Calculated properties

Calculations on a (100) slab of beta-InGaO3 (12.7 Å slab) with PET-MAD-S 1.6 (machine-learned potential) yield a specific surface energy of 0.6 J/m².

With GGA-PBEsol, we obtain for the (001) surface of LaSbTe in P4/nmm (9.4 Å film) a specific surface energy of 0.4 J/m².

Calculations on a (11-20) slab of CoAl2 in P-3m1 (5.5 Å slab) with MACE-MPA-0 (machine-learned potential) yield a specific surface energy of 1.5 J/m².

With revPBE, we obtain for the (010) surface of TaNbAsP in Imm2 (6.8 Å film) (remark: doubtful: it includes the strain energy of another functional's geometry) a specific surface energy of 2.2 J/m².

Calculations on a (0001) slab of α-quartz SiO2 in P3221 (7.3 Å slab) with SevenNet-l3i5+D3(BJ) (machine-learned potential) yield a specific surface energy of 2.4 J/m². Measurements on SiO2 (quartz, P3121) find a mean surface energy of 0.78 J/m² (powder).

Calculations on a (100) slab of HfO2 in Pca21 (5.2 Å slab) with GGA-PBEsol yield a specific surface energy of 1.5 J/m².

With RPBE, we obtain for the (010) surface of WP2 in Cmc21 (16.8 Å film) (remark: doubtful: it includes the strain energy of another functional's geometry) a specific surface energy of 1.2 J/m².

With PBE+D4, we obtain for a (11-20) slab of rhombohedral BiAlO3 (5.4 Å slab) (remark: doubtful: it includes the strain energy of another functional's geometry) a specific surface energy of 1.1 J/m².